Calculated properties

| Formula | Case | Method | Remark | Grafting energy per molecule from the vapour onto the ungrafted surface (favourable when negative) [eV] | Substrate workfunction (WF) before SAM deposition [eV] |
|---|---|---|---|---|---|
| unmodified ruthenium (0001) | ordered monolayer of the carboxylic acid C7H6O2 (R-COOH → RCOO* + ½ H2, R = phenyl), 2-molecule cell, 4.54 molecules/nm² | r2SCAN+rVV10 on rev-vdW-DF2 geometries | not checked against measurements | -1.91 | 5.16 |